Calculated properties

HISS gives an O vacancy with added 2 H near the interface of monoclinic HfO2(001) on amorphous SiO2 (2.0 Å into the amorphous SiO2 from interface 1) (remark: one site in one model; a nearby site is lower; a lower state of another sort isn't counted; not checked against measurements) a binding energy (positive if bound) relative to 2 free H atoms (charge 0 before and after) of 5.06 eV and a binding energy (positive if bound) relative to 2 free H atoms (Fermi level at the CBM of monoclinic HfO2) of 5.06 eV. B3LYP-D4/C-PCM gives the transition state in the aqueous cleavage of the Si-N bond of Si(OH)3-NHSiH3 (a cluster model of silicon nitride) by water (no further explicit waters, etchant at 1 mol/L, direct path with no adduct; at this point: Si-O forms and Si-N breaks) a Si-N distance (bond to the leaving group) of 2.576 Å, a magnitude of the imaginary frequency of 80 cm-1, a Si-O distance (forming bond) of 1.910 Å and an angle between the forming bond and the bond to the leaving group of 171 degrees. LAK on r2SCAN geometries gives an O atom (bonded to 3 Ga; 3.09 Å from the defect) at interstitial H (charge -1; as a hydroxyl; nearest metals Ga at 2.4 Å, Ga at 2.4 Å, Ga at 2.5 Å, Ga at 3.0 Å and Ga at 3.2 Å) in amorphous Ga2O3 (remark: such values missed their lab check; a learned potential made the glass; metals trap two of the electrons) a quadrupole coupling C_Q of ¹⁷O of 3.70 MHz. PBEsol ΔSCF on r2SCAN+rVV10 geometries predicts that a surface Ti atom (bonded to H and 8 Si; 0.1 Å below the adsorbate-free surface's top heavy atom) beside reacted AlHMe2 (split into C2H6Al (on Si and Ti) and H (on Si and Ti)) on bare C54-TiSi2(001) (coverage 0.64 per nm²) (remark: its lab check passed, but had no case like this; the thin slab distorts; the surface is metastable, as it has a lower form; its calibration, in a metal, may not carry over; other products may be lower) has a core-level Ti 2p3/2 binding energy (from the Fermi level, calibrated to one measured line) of 453.68 eV. LAK on r2SCAN geometries gives an O atom (bonded to 4 In; 2.85 Å from the defect) at an O vacancy (charge +2; the missing O was bonded to 3 In; nearest metals In at 1.9 Å, In at 2.1 Å, In at 3.0 Å, In at 3.6 Å and In at 3.7 Å) in a-InZnO (In:Zn = 5:1) (remark: such values missed their lab check; a learned potential made the glass; includes a lasting rearrangement of the glass) a quadrupole coupling C_Q of ¹⁷O of 2.97 MHz. r2SCAN+rVV10 with HSE06 band edges gives a Pd dopant on a Zn site (PdZn) in ordered Mg0.5Zn0.5Se [P-4m2] (an ordered alloy, in the growth that favours it most, with chemical potentials relative to the elements of -0.26 eV for Pd and -1.15 eV for Zn) (remark: an unsure finite-size correction; not checked against measurements) a formation energy with Fermi level at valence band top (charge +3) of 1.80 eV. DFT-r2SCAN gives an O atom (neighbours Ga at 1.80 Å (which has 4 O), Ga at 1.90 Å (4 O), In at 2.20 Å (5 O); 2.41 Å from the defect) at interstitial H (charge -1; as H on metal; nearest metals Ga at 1.7 Å, In at 1.9 Å, In at 2.4 Å, Ga at 2.9 Å and Ga at 3.4 Å) in a-InGaO (In:Ga = 1:2) (remark: not checked against measurements; a learned potential made the glass; usually not the lowest form at this charge; without the cell's charged background, about 0.2 eV higher per unit of positive charge; with the core hole its sign may differ) an initial-state O 1s binding-energy shift (relative to its element's mean in the defect-free film) of -0.42 eV and an initial-state O 1s binding-energy shift (relative to the same atom without the defect) of -0.97 eV. r2SCAN+rVV10 predicts that a Cr dopant on an Al site (CrAl) in ordered Ga0.5Al0.5Sb [P-4m2] (an ordered alloy) has a distance from the Cr atom to its nearest neighbour, Sb (charge 0) of 2.64 Å, a displacement of the Cr atom from the lattice site (charge 0) of 0.08 Å, a distance from the Cr atom to its nearest neighbour, Sb (charge -1) of 2.65 Å, a displacement of the Cr atom from the lattice site (charge -1) of 0.04 Å, a distance from the Cr atom to its nearest neighbour, Sb (charge -2) of 2.65 Å and a displacement of the Cr atom from the lattice site (charge -2) of 0.01 Å. DFT-r2SCAN predicts that an O atom (bonded to 3 In and 1 Zn; 2.61 Å from the defect) at an O vacancy holding two H (charge 0; as two H on metals; the missing O was bonded to 4 In; nearest metals In at 2.2 Å, In at 2.3 Å, In at 2.4 Å, In at 2.8 Å and Zn at 3.0 Å) in a-InGaZnO (In:Ga:Zn = 2:1:3) (remark: such values missed their lab check; a learned potential made the glass; the sign means little, as η is near 1) has a quadrupole coupling C_Q of ¹⁷O of -2.08 MHz and a field-gradient asymmetry η of 0.98. r2SCAN+rVV10 predicts that layered hexagonal (held flat) ZnS with Ca on 8.33% of the cation sites (stress-free, one quasi-random Zn44Ca4S48 cell) has an effective coordination number of Zn of 3.4, a mean bond length of Zn of 2.317 Å, an effective coordination number of Ca of 4.8, a mean bond length of Ca of 2.683 Å, an effective coordination number of S of 3.5 and a mean bond length of S of 2.335 Å. DFT-HSE06 predicts that a P dopant on a N site adjacent to an As dopant on a N site (PN–AsN) in wurtzite GaN [P6_3mc] (charge +1, spin 1/2, about C1 symmetry, nucleus: Ga with 3 N at 1.92 to 1.93 Å and 1 As at 2.29 Å, 2.29 Å from the atom with the most spin, the lower in isotropic coupling's size of 2 such) (remark: the isotropic part lacks core polarization) has a principal ⁶⁹Ga hyperfine value (smallest in size) of -28.3 MHz, a principal ⁶⁹Ga hyperfine value (middle in size) of -29.4 MHz and a principal ⁶⁹Ga hyperfine value (largest in size) of -32.7 MHz. DD-PBE0 on HSE06 geometries gives a Ti dopant on a Zr site adjacent to a Si dopant on a Zr site (TiZr–SiZr) in monoclinic ZrO2 (charge +1, spin 1/2, about C1 symmetry, nucleus: Zr with 7 O at 2.04 to 2.27 Å, 2.24 Å from the atom with the most spin) (remark: a lower, rearranged state exists) a quadrupole coupling eQVzz/h of ⁹¹Zr of 19.7 MHz and a net spin on the atom (in its Voronoi cell) of -0.003 electrons.